Simulation summary

According to transition-state theory on r2SCAN+rVV10, tricarbonyl(2,3-dimethylbutadiene)ruthenium adsorbed on a full inhibitor layer of trimethoxy(propyl)silane (bound by Si(nPr)(OMe)3 + H* → SiC5H13O2* + CH4O; 2.8 per nm²) on OH-terminated amorphous SiO₂ (4.1 OH nm⁻²) (1.45 nm² supercell) (remark: not checked against measurements; one patch of a glass that a learned potential made; the slab has a lower form; with estimated vibrations) has a log10 of the rate coefficient for molecular desorption in s⁻¹ at 150 °C of 12.6.